formula  system  method  remark  result
interstitial O at the (112)[1-10] symmetric tilt grain boundary in C11b MoSi2  one solute atom per 0.82 nm²  RPBE  not checked against measurements  segregation energy from an interstitial site in bulk MoSi2 (negative if bound) (most stable site) -1.64 eV
interstitial N at the coincidence interface of tetragonal MoSi2(110) with bcc Ta(110)  solute coverage 1 atom per 1.06 nm², 3:7 coincidence cell, 24.7° rotation, Ta strained 1.4% and -3.1%  r2SCAN  not checked against measurements; an idealized interface, with no sites tried inside the Ta  segregation energy from an interstitial site in bulk MoSi2 (negative if bound) (most stable site) -5.39 eV
H in an interstitial site at the coincidence boundary between MoSi2(110) (tetragonal) and SiC(111) (3C polytype, Si-terminated)  0.71 nm² of interface per solute atom, surface cell ratio 4:9, relative rotation 0.1°, residual SiC strain -2% / -2.3%  PBEsol  not checked against measurements; an idealized interface, with no sites tried inside the SiC  segregation energy from an interstitial site in bulk MoSi2 (negative if bound) (most stable site) -1.21 eV
tetragonal MoSi2(110)/TiN(111) CSL heterointerface (N-terminated TiN) with interstitial H  0.71 nm² of interface per solute atom, surface cell ratio 4:9, relative rotation 0.1°, residual TiN strain 0.9% / 0.6%  r2SCAN  not checked against measurements; an idealized interface, with no sites tried inside the TiN  segregation energy from an interstitial site in bulk MoSi2 (negative if bound) (most stable site) -1.39 eV
interstitial B at the metastable form of the coincidence interface of tetragonal MoSi2(110) with O-terminated α-quartz SiO2(0001)  1.59 nm² of interface per solute atom, surface cell ratio 9:7, relative rotation 19°, residual SiO2 strain 4.4% / 4%  PBEsol  not checked against measurements; an idealized interface, with no sites tried inside the SiO2; the partner has distorted; the clean interface may be only metastable  segregation energy from an interstitial site in bulk MoSi2 (negative if bound) (most stable site) -2.38 eV
interstitial O at the coincidence interface of tetragonal MoSi2(110) with β-Si3N4(0001)  0.53 nm² of interface per solute atom, surface cell ratio 3:1, relative rotation 29.9°, residual Si3N4 strain 3.1% / 2.8%  PBEsol  not checked against measurements; an idealized interface, with no sites tried inside the Si3N4  segregation energy from an interstitial site in bulk MoSi2 (negative if bound) (most stable site) -3.61 eV
interstitial boron atom at the commensurate interface between tetragonal MoSi2(110) and the Ta-terminated (0001) surface of WC-type TaN  most stable interstitial site, one solute atom per 0.71 nm², matched at 4:9 surface cells, rotated by 0.1°, TaN strained by 2.8% and 2.5%  r2SCAN  not checked against measurements; an idealized interface, with no sites tried inside the TaN  segregation energy from an interstitial site in bulk MoSi2 (negative if bound) -2.21 eV
interstitial H at the coincidence interface of tetragonal MoSi2(110) with two sheets of graphene  one solute atom per 0.71 nm², matched at 4:13 surface cells, rotated by 13.9°, graphene strained by 2.1% and 1.8%  r²SCAN+rVV10  not checked against measurements; an idealized interface, with no sites tried inside the graphene  segregation energy from an interstitial site in bulk MoSi2 (negative if bound) (most stable site) -1.28 eV
interstitial H at the coincidence interface of tetragonal MoSi2(110) with Ti(0001)  solute coverage 1 atom per 0.71 nm², 4:9 coincidence cell, 0.1° rotation, Ti strained 2.8% and 2.5%  PBEsol  not checked against measurements; an idealized interface, with no sites tried inside the Ti  segregation energy from an interstitial site in bulk MoSi2 (negative if bound) (most stable site) -1.77 eV